Compound; Symmetry; Case; Functional; Calculated VBM–CBM gap [eV]
In2PAs; C2; -; MS2; 0.28
Ni3Cu3Sn2; Pm; -3% biaxial strain in the (001) plane; optB88-vdW; 0.00